Calculated properties

5-layer stack of MoS2 in AbA BcB CaC AcA CbC stacking, stacking order: bottom → top, anions: uppercase
functional: rev-vdW-DF2
remark: not checked against measurements
average electrostatic potential at the atoms of layer 2 relative to those of layer 1 (layers numbered from the bottom): -52.8 mV
average electrostatic potential at the atoms of layer 3 relative to those of layer 2 (layers numbered from the bottom): -63.1 mV
average electrostatic potential at the atoms of layer 4 relative to those of layer 3 (layers numbered from the bottom): -1.4 mV
average electrostatic potential at the atoms of layer 5 relative to those of layer 4 (layers numbered from the bottom): -69.8 mV

5-layer stack of BN in Ab Bc Ca Bc Cb stacking, stacking order: bottom → top, anions: uppercase
functional: r2SCAN+rVV10
remark: not checked against measurements
average electrostatic potential at the atoms of layer 2 relative to those of layer 1 (layers numbered from the bottom): 143.2 mV
interlayer electron transfer from layer 1 up to layer 2: -3.27 ×10¹² cm⁻²
average electrostatic potential at the atoms of layer 3 relative to those of layer 2 (layers numbered from the bottom): 121.8 mV
interlayer electron transfer from layer 2 up to layer 3: -3.24 ×10¹² cm⁻²
average electrostatic potential at the atoms of layer 4 relative to those of layer 3 (layers numbered from the bottom): -118.9 mV
interlayer electron transfer from layer 3 up to layer 4: 3.25 ×10¹² cm⁻²